At the r2SCAN level, ZrTaGaC in No. 164 shows a formation energy per atom of -0.72 eV/atom.
At the PBEsol level, InTlSe2 in No. 160 shows a formation energy per atom of -0.37 eV/atom.
According to HSE06, SrHgF4 in No. 129 (2 + 2 superlattice) has a formation energy per atom of -2.79 eV/atom.
At the HSE06+D3(BJ) level, HfZrTiTe5S in No. 1 shows a formation energy per atom of -1.07 eV/atom.
According to r2SCAN, Ta2Al3 in C2/m has a formation energy per atom of -0.27 eV/atom. In experiments on Ta2Al3 (phase not stated), the formation enthalpy is -94.6 kJ/mol (298 K, Knudsen effusion mass spectrometry).
At the r2SCAN level, Y2NiZn in No. 123 shows a formation energy per atom of -0.37 eV/atom.
According to optPBE-vdW, Na2CdZn3AlGaS8 in P1 has a formation energy per atom of -1.04 eV/atom.
At the PET-OMat-S (machine-learned potential) level, ordered Mg0.4Hg0.2Zn0.4Te in No. 160 shows a formation energy per atom of -0.55 eV/atom.
According to RPA@r2SCAN, V3Mo in No. 225 has a formation energy per atom of -0.06 eV/atom.
According to LDA, SrIrIn2 in No. 63 has a formation energy per atom of -0.46 eV/atom.
According to r2SCAN, ZrIn2Ga in No. 123 has a formation energy per atom of -0.33 eV/atom.
At the HSE06 level, KLi2VO4 in I-42m shows a formation energy per atom of -2.33 eV/atom.
According to optB88-vdW, LiSr2CuO4 in P4/mmm has a formation energy per atom of -2.33 eV/atom.
At the PET-OMat-S (machine-learned potential) level, TaNb6VSe4 in I4mm (remark: doubtful: it includes the strain energy of another functional's geometry) shows a formation energy per atom of -0.48 eV/atom.
At the vdW-DF3-opt1 level, Cs3InCl6 in R-3 shows a formation energy per atom of -1.90 eV/atom.
According to rev-vdW-DF2, Mg2BC2 in No. 139 has a formation energy per atom of 0.09 eV/atom.